A complex of a substitutional germanium impurity at the aluminum site and a substitutional yttrium impurity at the aluminum site in corundum (Al<sub>2</sub>O<sub>3</sub>) (charge -1) was studied in r2SCAN (remark: such values missed their lab check), where its initial-state chemical shift of the oxygen 1s binding energy for one atom 1.2 Å from the centre of the defect, referenced to the perfect lattice equals -0.89 eV, its initial-state chemical shift of the oxygen 1s binding energy for one atom 2.0 Å from the centre of the defect, referenced to the perfect lattice equals -0.77 eV, its initial-state chemical shift of the oxygen 1s binding energy for one atom 2.1 Å from the centre of the defect, referenced to the perfect lattice equals -0.60 eV, its initial-state chemical shift of the oxygen 1s binding energy for one atom 2.6 Å from the centre of the defect, referenced to the perfect lattice equals -0.65 eV, its oxygen 1s initial-state chemical shift in binding energy, referenced to the perfect lattice and averaged over the 2 atoms in the lower-valued of 2 distinct sets lying 2.9 Å from the centre of the defect equals -0.85 eV and its O 1s BE(defective) − BE(pristine), initial state only, single atom, higher-valued of 2 kinds of site at 2.9 Å from the defect centre equals -0.69 eV.

F on O's site next to a vacancy of O in cubic Sc2O3 [Ia-3] (charge +1) was studied in r2SCAN (remark: such values missed their lab check), where its initial-state chemical shift of the oxygen 1s binding energy for one atom 2.0 Å from the centre of the defect, referenced to the perfect lattice equals 0.42 eV, its initial-state chemical shift of the oxygen 1s binding energy for one atom 3.1 Å from the centre of the defect, referenced to the perfect lattice equals 0.32 eV, its initial-state O 1s BE shift vs. pristine bulk (one atom at 3.2 Å from the defect center, lower-valued of 2 distinct environments there) equals 0.22 eV, its mean O 1s BE shift vs. defect-free bulk in the initial-state approximation (2 atoms 3.2 Å from the defect centre, higher-valued of 2 groups at this distance) equals 0.33 eV, its initial-state chemical shift of the oxygen 1s binding energy for one atom 3.3 Å from the centre of the defect, referenced to the perfect lattice equals 0.32 eV and its initial-state chemical shift of the oxygen 1s binding energy for one atom 3.9 Å from the centre of the defect, referenced to the perfect lattice equals 0.29 eV.

Lu on Hf's site next to S on O's site in monoclinic HfO2 [P21/c] (charge -1, on the O site with 3 Hf at 2.04 to 2.14 Å) was studied in r2SCAN (remark: such values missed their lab check), where its O 1s ΔBE (initial state, defective minus perfect crystal, 2-atom average at 2.2 Å from the defect center) equals -0.45 eV, its initial-state chemical shift of the oxygen 1s binding energy for one atom 2.3 Å from the centre of the defect, referenced to the perfect lattice equals -0.39 eV, its initial-state chemical shift of the oxygen 1s binding energy for one atom 2.6 Å from the centre of the defect, referenced to the perfect lattice equals -0.47 eV, its initial-state chemical shift of the oxygen 1s binding energy for one atom 3.0 Å from the centre of the defect, referenced to the perfect lattice equals -0.36 eV, its initial-state chemical shift of the oxygen 1s binding energy for one atom 3.3 Å from the centre of the defect, referenced to the perfect lattice equals -0.36 eV and its initial-state chemical shift of the oxygen 1s binding energy for one atom 3.4 Å from the centre of the defect, referenced to the perfect lattice equals -0.42 eV.

A complex of a substitutional indium impurity at the zinc site and a substitutional lithium impurity at the zinc site in ZnO (charge 0) was studied in r2SCAN (remark: such values missed their lab check), where its initial-state chemical shift of the oxygen 1s binding energy for one atom 1.2 Å from the centre of the defect, referenced to the perfect lattice equals -0.11 eV, its initial-state chemical shift of the oxygen 1s binding energy for one atom 2.0 Å from the centre of the defect, referenced to the perfect lattice equals -0.43 eV, its O 1s ΔBE (initial state, defective minus perfect crystal, 2-atom average at 2.7 Å from the defect center) equals 0.45 eV, its O 1s ΔBE (initial state, defective minus perfect crystal, 2-atom average at 3.1 Å from the defect center) equals -0.74 eV, its initial-state chemical shift of the oxygen 1s binding energy for one atom 3.5 Å from the centre of the defect, referenced to the perfect lattice equals 0.43 eV and its initial-state chemical shift of the oxygen 1s binding energy for one atom 4.5 Å from the centre of the defect, referenced to the perfect lattice equals -0.12 eV.

Within r2SCAN, a complex of a substitutional carbon impurity at the oxygen site and a substitutional titanium impurity at the indium site in bixbyite In<sub>2</sub>O<sub>3</sub> (charge +1, on the In site with 6 O at 2.13 to 2.23 Å) (remark: such values missed their lab check) is found to have an initial-state chemical shift of the oxygen 1s binding energy for one atom 1.5 Å from the centre of the defect, referenced to the perfect lattice of 1.60 eV, an initial-state chemical shift of the oxygen 1s binding energy for one atom 2.3 Å from the centre of the defect, referenced to the perfect lattice of 0.77 eV, an initial-state chemical shift of the oxygen 1s binding energy for one atom 2.4 Å from the centre of the defect, referenced to the perfect lattice of 0.46 eV, an initial-state chemical shift of the oxygen 1s binding energy for one atom 2.5 Å from the centre of the defect, referenced to the perfect lattice of 0.44 eV, an initial-state chemical shift of the oxygen 1s binding energy for one atom 2.9 Å from the centre of the defect, referenced to the perfect lattice of 0.59 eV and an initial-state chemical shift of the oxygen 1s binding energy for one atom 3.7 Å from the centre of the defect, referenced to the perfect lattice of 0.43 eV.

Within r2SCAN, a complex of a substitutional tungsten impurity at the hafnium site and a substitutional yttrium impurity at the zirconium site in ordered Hf<sub>0.5</sub>Zr<sub>0.5</sub>O<sub>2</sub> [Pc] (polar orthorhombic phase, Hf and Zr in alternate (001) planes, charge +1) (remark: such values missed their lab check) is found to have an initial-state chemical shift of the oxygen 1s binding energy for one atom 0.9 Å from the centre of the defect, referenced to the perfect lattice of 0.78 eV, an initial-state O 1s BE shift vs. pristine bulk (one atom at 2.1 Å from the defect center, lower-valued of 2 distinct environments there) of -0.09 eV, an O 1s BE(defective) − BE(pristine), initial state only, single atom, higher-valued of 2 kinds of site at 2.1 Å from the defect centre of 1.53 eV, an initial-state chemical shift of the oxygen 1s binding energy for one atom 2.6 Å from the centre of the defect, referenced to the perfect lattice of 0.77 eV, an initial-state chemical shift of the oxygen 1s binding energy for one atom 2.7 Å from the centre of the defect, referenced to the perfect lattice of 0.73 eV and an initial-state chemical shift of the oxygen 1s binding energy for one atom 2.8 Å from the centre of the defect, referenced to the perfect lattice of -0.03 eV.